Computed values

formula & system & theory & remark & result \\
\hline
bare C54-TiSi2(001) & reaction C4H12NSi* → CH3* + C3H9NSi* at a full inhibitor layer of bis(dimethylamino)dimethylsilane (bound by SiMe2(NMe2)2 → SiC4H12N* + C2H6N*; 1.3 per nm²), 1.57 nm² cell & transition-state theory on optB88-vdW//r²SCAN+rVV10 & r2SCAN+rVV10 missed its lab check on layers' densities and losses; the products may lie far above their lowest places; the slab has a lower form; with estimated vibrations & log10 of the reverse rate constant in s⁻¹ at 250 °C 7.7 \\
pristine Co(0001) & reaction C2H5O* + H2 → EtOH + H* at a full inhibitor layer of ethanol (bound by EtOH → C2H5O* + ½ H2; 5.4 per nm²), supercell area 1.47 nm², p$_{gas}$ = 10 Pa & transition-state theory on rev-vdW-DF2//r²SCAN+rVV10 & r2SCAN+rVV10 missed its lab check on layers' densities and losses & log10 of the reverse rate constant in s⁻¹ at 250 °C 5.6; log10 of the reactive sticking coefficient at 250 °C -7.6 \\
amorphous HfO$_{2}$ with 6.7×10¹⁴ OH/cm² & reaction O-H* + MoCl5 → O-MoCl4* + HCl at a full inhibitor layer of bis(dimethylamino)dimethylsilane (bound by SiMe2(NMe2)2 + H* → SiC4H12N* + C2H7N; 1.7 per nm²), less one molecule per cell,, supercell area 1.19 nm², p$_{gas}$ = 10 Pa & transition-state theory on optB88-vdW//r²SCAN+rVV10 & not checked against measurements; an unconfirmed saddle; one patch of a glass that a learned potential made; with estimated vibrations & log10 of the reverse rate constant in s⁻¹ at 400 °C 9.7; log10 of the reactive sticking coefficient at 400 °C 0.0 \\
pristine W(110) & reaction C11H26NSi* + H2O → C11H27NOSi + H* at a full inhibitor layer of (dimethylamino)dimethyl(octyl)silane (bound by SiMe2(nOct)(NMe2) → SiC11H26N* + CH3*; 1.3 per nm²), supercell area 1.48 nm², p$_{gas}$ = 10 Pa & transition-state theory on r²SCAN+rVV10 & this method missed its lab check on layers' densities and losses; crowded by its periodic images; the reference surface relaxed to a lower form & log10 of the reverse rate constant in s⁻¹ at 250 °C -7.3; log10 of the reactive sticking coefficient at 250 °C -13.1 \\
pristine Cu(111) & reaction C7H5O2* → C7H5O* + O* at a full inhibitor layer of benzoic acid (bound by PhCOOH → C7H5O2* + ½ H2; 5.4 per nm²), lateral cell area: 1.48 nm² & transition-state theory on optB88-vdW//r²SCAN+rVV10 & r2SCAN+rVV10 missed its lab check on layers' densities and losses; other bonds change too; the products may lie far above their lowest places; with estimated vibrations & log10 of the reverse rate constant in s⁻¹ at 250 °C 10.5 \\
clean (100)-oriented TiN surface & reaction [C4H9S]* + GaCl3 → Cl* + [C4H9S]GaCl2 at a full inhibitor layer of butanethiol (bound by BuSH → C4H9S* + ½ H2; 5.6 per nm²), supercell area 1.78 nm², p$_{gas}$ = 10 Pa & transition-state theory on r²SCAN+rVV10 & not checked against measurements; from a constrained structure, not a true saddle; in the adsorbed product the ligand only bridges to the surface; other bonds change too; the reference layer relaxed to a lower form; the top may be a constrained point on the way into the layer; with estimated vibrations & log10 of the reverse rate constant in s⁻¹ at 250 °C -2.1 \\
pristine Mo(110) & reaction MoO2Cl2 → MoO2Cl2* (between the inhibitors) at a full inhibitor layer of octylphosphonic acid (bound by OctPO3H2 → PC8H18O3* + ½ H2; 5.9 per nm²), less one molecule per cell,, supercell area 1.54 nm², p$_{gas}$ = 10 Pa & transition-state theory on rev-vdW-DF2//r²SCAN+rVV10 & not checked against measurements; a product has no bond to the surface, and might desorb; from a constrained structure, not a true saddle; other bonds change too; the reference layer relaxed to a lower form; the top may be a constrained point on the way into the layer; with estimated vibrations & log10 of the reverse rate constant in s⁻¹ at 400 °C -9.2 \\
bare Ru(0001) & reaction TiBr4 → TiBr3* + Br* at a full inhibitor layer of aniline (bound by aniline → C6H6N* + ½ H2; 1.9 per nm²), less one molecule per cell,, 1.57 nm² cell, gas at 10 Pa & transition-state theory on optB88-vdW//r²SCAN+rVV10 & not checked against measurements; from a constrained structure, not a true saddle; other bonds change too; with estimated vibrations & log10 of the reverse rate constant in s⁻¹ at 400 °C 9.2 \\
β-Si3N4(0001) with 6.0 OH and 6.0 NH per nm², carrying the product of O-H* + Mo(PhEt)2 → O-Mo(PhEt)(PhEt·H)* & reaction Mo(PhEt)(PhEt·H)* + H2 → MoH(PhEt)(PhEt·H)* + H* (with that H on an atom that held the fragment), 1.50 nm² cell, gas at 10 Pa & transition-state theory on optB88-vdW//r²SCAN+rVV10 & not checked against measurements; a lower path may exist; a product has no bond to the surface, and might desorb; other bonds change too; the reference surface relaxed to a lower form; the slab has a lower form; the surface rearranged as it relaxed & log10 of the reverse rate constant in s⁻¹ at 250 °C 1.9 \\